Task: estimate the HSE result for LiWSbO6 in Pbcn.
Answer: computed band gap 3.20 eV

Q: What does r2SCAN+rVV10 give for LiCaBi2I in P4/nmm?
A: The computed band gap is 0.00 eV.

Q: What does HSE give for CrSeI in P42/mmc?
A: The computed band gap is 0.54 eV.

Q: What does GW (G₀W₀@r2SCAN) give for sodium thiocyanate in R3m?
A: The computed band gap is 6.84 eV.

Q: What does r²SCAN give for V3CrP4 in P-6m2?
A: The computed band gap is 0.00 eV.

Task: estimate the evGW0 result for wurtzite MgSe in P63mc.
Answer: computed band gap 4.82 eV
As measured, MgSe (zinc blende, F-43m) has a band gap of 4.05 eV (300 K).

Task: estimate the HSE result for TlSbSe2 in R3m.
Answer: computed band gap 0.36 eV
When TlSbSe2 (monoclinic, P21) is measured, the band gap is 0.82 eV (single crystal).

Task: estimate the B3LYP result for Nb2B in Cmcm.
Answer: computed band gap 0.00 eV